First-principles data

DFT (PBEsol) gives ScSiO [R-3m] a k at 193 nm of 2.150.
DFT (PBEsol) gives magnesium metaphosphate (MgP2O6) [C2/m] a k at 193 nm of 0.105.
DFT (PBEsol) predicts that ScCsSe2O8 [P-3m1] has a k at 193 nm of 0.680.
DFT (PBEsol) gives ZnMg2S2Se [I4mm] a k at 193 nm of 2.179.